Simulation summary

According to HSE06, a beryllium substitutional on carbon in 4H-silicon carbide (quasi-cubic C site, spin moment 1 μB in charge state -1 and 0 μB in charge state -2) (remark: the same atoms are lower as another defect) has a mass-weighted displacement ΔQ between charge states -1 and -2 of 0.94 amu^½ Å and a maximum atomic displacement between charge states -1 and -2 of 0.08 angstrom.

At the HSE06 level, a palladium substitutional on hafnium in baddeleyite-type hafnium oxide (spin state with total moment 2 μB for defect charge +2 and 1 μB for defect charge +1) shows a mass-weighted displacement ΔQ between charge states +2 and +1 of 3.17 amu^½ Å and a maximum atomic displacement between charge states +2 and +1 of 0.16 angstrom.